First-principles data

Crystal, Space group, System, Theory, Remark, Formation energy [eV]
barium indium tantalum oxide (BaInTaO5), C2/c, "neutral In(Ta) center, 32-atom cell, from the pure elements", LAK, doubtful: it includes the strain energy of another functional's geometry, 9.47
Nb2Ru3Ni3Al4, P1, "neutral Ni-on-Ru antisite (site 2 of 3), 36-atom cell, from the pure elements", hybrid DFT (HSE06), doubtful: it includes the strain energy of another functional's geometry, 1.05
ordered AgIn0.5Ga0.5Te2, I-42m, "neutral Ag(Ga) center, 32-atom cell, from the pure elements", DFT (PBEsol), -, 1.19
Cd5ZnS4Se2, P3m1, "neutral Zn(Se) center (site 1 of 2), 36-atom cell, from the pure elements", DFT (PBEsol), -, 3.25
Sr3LaFe4O12, Im-3m, "neutral La-on-Sr antisite, 40-atom cell, from the pure elements", DFT (r2SCAN), -, -2.30
Hf2Cu3Ga, Fmmm, "neutral Hf vacancy (next to 8 Cu, 4 Ga and 2 Hf), 36-atom cell, from the pure elements", DFT (r2SCAN), -, 2.58
magnesium zinc tungsten oxide (MgZn2WO6), R3, "neutral H(i) center, 40-atom cell, from the pure elements", r²SCAN+D3(BJ)-ATM, -, 0.83
intermetallic HfPd2In, P4/mmm, "neutral Hf(In) center, 32-atom cell, from the pure elements", DFT (PBEsol), -, 0.05
potassium thallium sulfide (KTlS), P21/m, "neutral K(Tl) center, 36-atom cell, from the pure elements", r²SCAN+SOC, -, -1.03
intermetallic MgAg6Al, P-6m2, "neutral Va(Ag) center (site 1 of 2), 24-atom cell, from the pure elements", hybrid DFT (HSE06), doubtful: it includes the strain energy of another functional's geometry, 0.73
intermetallic Sr3Mg2Au4Ga2, P-3m1, "neutral Va(Au) center (4-fold site), 33-atom cell, from the pure elements", r²SCAN+D3(BJ)+SOC, doubtful: it includes the strain energy of another functional's geometry, 1.72
barium zirconium chromium oxide (Ba3ZrCr2O9), P-3m1, "neutral Li(i) center, 30-atom cell, from the pure elements", DFT (PBEsol), -, -0.10
intermetallic TiWCo8Al2, P3m1, "neutral Va(Co) center (site 1 of 4), 36-atom cell, from the pure elements", DFT (r2SCAN), -, 1.05
InGa6Sb7, P1, "neutral Sb vacancy (site 1 of 7), 28-atom cell, from the pure elements", PBEsol+D3(BJ), doubtful: it includes the strain energy of another functional's geometry, 2.79
ordered Mg0.5Cd0.5S0.75Te0.25, R3m, "neutral Va(Te) center, 32-atom cell, from the pure elements", hybrid DFT (HSE06), doubtful: it includes the strain energy of another functional's geometry, 3.21
indium gallium aluminum arsenide (InGa5AlAs7), R3m, "neutral F(i) center, 42-atom cell, from the pure elements", hybrid DFT (HSE06), doubtful: it includes the strain energy of another functional's geometry, -2.29
MgSn2O5, Cmc21, "neutral O vacancy (site 4 of 5), 32-atom cell, from the pure elements", DFT (r2SCAN), -, 4.20
intermetallic W2Ag2CuAl3, P4mm, "neutral Cu(W) center (next to 4 Ag and 8 Al), 32-atom cell, from the pure elements", DFT (r2SCAN), -, -0.86
half-Heusler NbIrGe, F-43m, "neutral Li(i) center, 24-atom cell, from the pure elements", hybrid DFT (HSE06), doubtful: it includes the strain energy of another functional's geometry, 0.44
CaIr2SiGe, P4/nmm, "neutral Ir(Ge) center, 30-atom cell, from the pure elements", DFT (r2SCAN), -, 0.96
Ni3GeSe4, I-42m, "neutral Se(Ge) center, 32-atom cell, from the pure elements", DFT (PBEsol), -, 1.05
ordered WS1.5Te0.5, P2/m, "neutral Va(S) center (site 2 of 3), 24-atom cell, from the pure elements", rVV10, -, 3.55
AgPbSeF, P4/nmm, "neutral Va(Se) center, 32-atom cell, from the pure elements", DFT (PBEsol), -, 1.83
intermetallic Ag8In2Sn, P-1, "neutral Va(In) center, 33-atom cell, from the pure elements", r²SCAN+SOC, doubtful: it includes the strain energy of another functional's geometry, 0.75
Rb2ThCl2I4, C2/m, "neutral Va(Th) center, 36-atom cell, from the pure elements", MACE-MPA-0+D3(BJ) (machine-learned potential), -, 8.95
intermetallic SrMg6In6, C2/m, "neutral In(Mg) center (site 2 of 2), 26-atom cell, from the pure elements", DFT (r2SCAN), -, 0.15
intermetallic CaYPd4Ga2, P-6m2, "neutral Va(Ca) center, 32-atom cell, from the pure elements", DFT (r2SCAN), -, 3.29
Ga4Al2P3Sb3, P3m1, "neutral Va(Ga) center (site 2 of 4), 36-atom cell, from the pure elements", MACE-MPA-0 (machine-learned potential), -, 1.25
K3TaNb2O9, Pm, "neutral O vacancy (site 7 of 9), 30-atom cell, from the pure elements", r²SCAN+rVV10, -, 5.87
In2Ga5As5Sb2, Cm, "neutral Va(Ga) center (site 5 of 5), 42-atom cell, from the pure elements", MACE-MPA-0+D3(BJ) (machine-learned potential), -, 1.02
CaLaAuGe, F-43m, "neutral Ge interstitial, 32-atom cell, from the pure elements", DFT (r2SCAN), -, 1.70
As2Te5, C2/m, "neutral Te vacancy (2-fold site), 35-atom cell, As-rich", DFT (r2SCAN), doubtful: it includes the strain energy of another functional's geometry, 0.57